Simulation summary

DFT-r2SCAN gives ScZrFe4 [F-43m] a modulus of rigidity (G) of 81 GPa and a tensile modulus of 202 GPa.
DFT-r2SCAN predicts that cubic F<sub>12</sub>Ga<sub>4</sub>Na [#204] has a magnetic moment per atom of 0.0 Bohr magnetons per atom.